DFT results

Calculations on hexagonal Li3P (space group P63/mmc) (+0.5% biaxial strain in the (11-20) plane) with MACE-MPA-0+D3(BJ) (machine-learned potential) yield a lowest zone-center optical phonon frequency (negative if imaginary) of 131.1 cm-1. Calculations on MoPt (space group No. 123) with PET-OMAD-S (machine-learned potential) yield a lowest zone-center optical phonon frequency (negative if imaginary) of 134.9 cm-1. With PET-MAD-S 1.6 (machine-learned potential), we obtain for rock-salt HfC (space group Fm-3m) (+2% uniaxial strain along [001]) a lowest zone-center optical phonon frequency (negative if imaginary) of 347.7 cm-1. Calculations on ordered CaS0.5Te0.5 (space group No. 187) with MACE-MPA-0 (machine-learned potential) yield a lowest zone-center optical phonon frequency (negative if imaginary) of 42.13 cm-1. Calculations on Nb2Ru3Si3V (space group No. 38) with SevenNet-0 (machine-learned potential) yield a lowest zone-center optical phonon frequency (negative if imaginary) of 83.32 cm-1. With GGA-PBE, we obtain for AsGa (+1.6% strain along [110], no Poisson relaxation) a lowest zone-center optical phonon frequency (negative if imaginary) of 242.9 cm-1. Calculations on beta-N4Si3 (-3% strain along [1-100], no Poisson relaxation) with GFN1-xTB (tight binding) yield a lowest zone-center optical phonon frequency (negative if imaginary) of 132.3 cm-1. Calculations on PtSiZr (space group No. 216) (under biaxial strain of -1.5% in the (001) plane, other dimensions fixed) with PET-MAD-S 1.6+D3(BJ) (machine-learned potential) yield a lowest zone-center optical phonon frequency (negative if imaginary) of 234.1 cm-1. Calculations on Hf2Ti6CN3 (space group C2/m) with PET-MAD-S 1.6 (machine-learned potential) yield a lowest zone-center optical phonon frequency (negative if imaginary) of 55.24 cm-1. Calculations on GeO12Si2Sn3 (space group No. 3) with r²SCAN yield a lowest zone-center optical phonon frequency (negative if imaginary) of 59.64 cm-1. With PET-OMAD-S (machine-learned potential), we obtain for zircon-type LuO4P a lowest zone-center optical phonon frequency (negative if imaginary) of 95.27 cm-1. With MACE-MPA-0 (machine-learned potential), we obtain for ordered Cs0.75Rb0.25Cl0.25I0.75 (space group No. 166) a lowest zone-center optical phonon frequency (negative if imaginary) of -46.16 cm-1. Calculations on TiSiO4 (space group I-4) with MACE-MPA-0 (machine-learned potential) yield a lowest zone-center optical phonon frequency (negative if imaginary) of 76.97 cm-1. Calculations on CPb3 (space group No. 115) with PET-MAD-S 1.6 (machine-learned potential) yield a lowest zone-center optical phonon frequency (negative if imaginary) of 25.75 cm-1. With PET-MAD-S 1.6 (machine-learned potential), we obtain for N2SrZr (space group No. 166) (-1.6% equibiaxial strain in (0001)) a lowest zone-center optical phonon frequency (negative if imaginary) of 113.7 cm-1. Calculations on Cd2SSe (space group R3m) (+1% biaxial strain in the (0001) plane) with GGA-PBEsol yield a lowest zone-center optical phonon frequency (negative if imaginary) of 38.39 cm-1. Calculations on half-Heusler GeNiZr with GGA-PBEsol yield a lowest zone-center optical phonon frequency (negative if imaginary) of 218.1 cm-1. With MACE-MPA-0+D3(BJ) (machine-learned potential), we obtain for SnSiO4 (space group C2) a lowest zone-center optical phonon frequency (negative if imaginary) of 46.51 cm-1. Calculations on AlBiGaN (space group No. 25) with GGA-PBE yield a lowest zone-center optical phonon frequency (negative if imaginary) of 67.72 cm-1. Calculations on AgCuAl3 (space group P3m1) with PET-OMat-S (machine-learned potential) yield a lowest zone-center optical phonon frequency (negative if imaginary) of 86.98 cm-1. Calculations on HgMn2SSe2 (space group No. 44) with MACE-MPA-0 (machine-learned potential) yield a lowest zone-center optical phonon frequency (negative if imaginary) of 29.77 cm-1. Calculations on MgSnO3 (space group R3c) with rigid-ion Morse (force field) yield a lowest zone-center optical phonon frequency (negative if imaginary) of 185.8 cm-1. With MACE-MPA-0 (machine-learned potential), we obtain for a sheet of CoCl2 a lowest zone-center optical phonon frequency (negative if imaginary) of 144.7 cm-1. With GGA-PBE, we obtain for B2 AlRu (-2.4% [110] uniaxial strain) a lowest zone-center optical phonon frequency (negative if imaginary) of 293.9 cm-1.